With RPBE//rev-vdW-DF2, we obtain for CH3CH2CH2 adsorbed on the N/Ti termination of TiN(100) (remark: the same calculation in rev-vdW-DF2 missed its lab check) a formation energy w.r.t. CH4(g) + H2(g) of 2.76 eV.
Calculations on AlH3Cl on Co(0001) with optB88-vdW//rev-vdW-DF2 (remark: the same calculation in rev-vdW-DF2 missed its lab check) yield a formation energy E_f with respect to solid aluminum and gaseous HCl and H2 of -3.35 eV.